| Formula | Symmetry | System | Theory | Remark | Formation energy [eV] |
|---|---|---|---|---|---|
| ordered Ga₀.₂Al₀.₈N | No. 8 | neutral interstitial F, 50-atom cell, from the pure elements | hybrid DFT (HSE06) | doubtful: it includes the strain energy of another functional's geometry | 2.0 |